{"compound": "CdPbF4", "space_group": "P4/mmm, #123", "method": "M06-HF", "calculated smallest direct gap [eV]": 12.38}